Computed values

Crystal	Space group	System	Theory	Remark	Result
monoclinic hafnia	P2₁/c	Sc_Hf-Vac_O, 4-fold Hf-coordinated O site, mean distance 2.20 Å, total magnetic moment 0 μB for q = -1 and 1 μB for q = -2	r2SCAN	the pair isn't bound at some charges; one charge would lose its carrier to a band; such energies were too low in their lab check	vertical optical ionization energy, electron to the conduction band, initial charge state -2 0.56 eV
wurtzite AlN	P63mc	Cd on Al's site, charge 0, spin 1/2, about C3v symmetry, nucleus: N with 4 Al at 1.89 Å, 2.87 Å from the atom with the most spin, mean of 3 alike	HSE06	-	Np↑ − Np↓ in the atom's PAW sphere 0.032 electrons
a-InGaZnO₄ surface at a coverage of 6.9 OH/nm²	-	band of the Si-H stretch of SiH2 bonded to two O (the lower in wavenumber of 2 such; one mode per cell) at the reacting site after the step O-H* + O-SiH2(NHtBu)* → (O)2SiH2* + tBuNH2 (earlier: SiH2(NHtBu)2 binds at O-H and loses NHtBu as tBuNH2), lateral cell size 1.2 nm²	PBEsol	one small patch, and a learned potential made the glass; the product may have lower forms	avg. bond length (stretching bonds) 1.515 Å
amorphous oxide of In and Zn in the atomic ratio 5:1	-	In atom (bonded to 6 O; 3.75 Å from the defect) at interstitial H (charge +1; as a hydroxyl; nearest metals Zn at 2.5 Å, Zn at 2.5 Å, In at 2.7 Å, In at 2.7 Å and In at 2.8 Å)	HSE06 on r2SCAN geometries	such values missed their lab check, which had only other elements; a learned potential made the glass	QCC C_Q for In-115 169 MHz